DFT results

hafnium metal (Hf) (P6_3/mmc), diffusion of interstitial Pd | r2SCAN | magnetic moment of Pd at the transition state: 0 Bohr magnetons | relaxation volume at the saddle point: 22.7 Å3 | minimum Pd-Hf distance at the transition state: 2.43 angstrom